Simulation summary

compound & space group & functional & result \\
\hline
KIrSi & P4/nmm & r2SCAN+rVV10 & shear modulus 25 GPa; Young's modulus 60 GPa \\
Nd2PdGeRu2O12 & P312 & r2SCAN+rVV10 & spin-spiral energy gain over the lowest collinear state 0.8 meV per magnetic atom; spin-spiral rotation angle per unit length 497 ° per nm; modulation period of the spiral spin structure 7 Å; angular deviation δθ from collinearity for the nearest twisted spin pair in the magnetic spiral 82 deg \\